Simulation summary

In2GaAl3Sb6 (P3m1) by PET-OMat-S (machine-learned potential) → formation energy -0.11 eV/atom
Ba2NaO3 (Immm) by HSE06 → formation energy -1.77 eV/atom
ZrNi2Ge (P6_3/mmc) by LDA → volume 13.7 Å³/atom
Hg6S2TeSe3 (P1) by PBEsol → transverse speed of sound in a polycrystal 1.350 km/s, elastic Debye temperature 148.4 K
K2HfTeO6 (Fm-3m), +2.4% uniaxial strain along [001] by PBEsol → volume 13.1 Å³/atom
TaNb2Rh3 (P4/mmm) by vdW-DF-cx (remark: doubtful: it includes the strain energy of another functional's geometry) → formation energy -0.45 eV/atom
Zn3Ge3P3Sb2As (Cm) by r²SCAN → formation energy -0.16 eV/atom
Al3NPAs (Imm2), -3% biaxial strain in the (001) plane, other dimensions held by HSE06 → calculated band gap 0.90 eV
GaSbO4 (P21/c) by HSE06+BSE → refractive index at 589 nm with excitons 2.072
BaMg3Se4 (P6_3/mmc) by LDA → formation energy -1.41 eV/atom
Ti2SiN (R3m) by SevenNet-l3i5 (machine-learned potential) (remark: without LO-TO splitting) → highest zone-center phonon frequency 480 cm-1
AlBN2 (P-4m2), -3% uniaxial strain along [100] by mBJ → calculated smallest direct gap 4.485 eV
Cs4TeSeS4 (Cm) by r²SCAN+D3(BJ) → calculated smallest direct gap 1.486 eV
Co2Cu2Al (I4/mmm) by r²SCAN (remark: doubtful: it relaxed to a cell whose proportions differ from the given one's by over 8%) → bulk modulus 159 GPa
Mg4YSc3Ir2 (Amm2) by PBEsol → lowest optical phonon at the zone centre (negative if imaginary) 82.03 cm⁻¹
BaCaZnCd (F-43m) by PBEsol → lowest optical phonon at the zone centre (negative if imaginary) 59.15 cm⁻¹, electrons' mean free path at 300 K 4.103 nm
LaYGa2Si2 (P-3m1), on the lattice of LaYGa2Al2 by PBEsol → density of states within about 0.2 eV of the Fermi level 0.338 states/eV per atom, Drude plasma energy (mean over directions) 3.298 eV, Drude plasma energy (in the basal plane) 3.490 eV, Drude plasma energy (along c) 2.876 eV, resistivity times mean free path, ρλ (mean over directions) 25.49 10⁻¹⁶ Ω m², resistivity times mean free path, ρλ (in the basal plane) 23.59 10⁻¹⁶ Ω m²
CaCd2Al2Se6 (P1) by PBEsol → bulk modulus 30 GPa
ScHfP2 (R-3m) by HSE06 → calculated band gap 0.00 eV
GaAl4P5 (I-4m2) by TASK (remark: doubtful) → mean electron effective mass 0.33 m_e
RbTlSe (R3m) by revTPSS → calculated band gap 1.61 eV
MgTiCu2Ga2 (P-3m1), on the lattice of MgScCu2Ga2 by PBEsol+DMFT → calculated band gap 0.00 eV
AgLi2LaP2 (P-3m1), +3% uniaxial strain along [0001], other dimensions held by HSE06 → mean distance to the nearest neighbour 2.667 Å, shortest distance from P to its first shell of neighbours 2.570 Å, longest distance from P to its first shell of neighbours 3.057 Å
PdNiSn (P4/nmm) by r²SCAN-L → density of states within about 0.2 eV of the Fermi level 0.273 states/eV per atom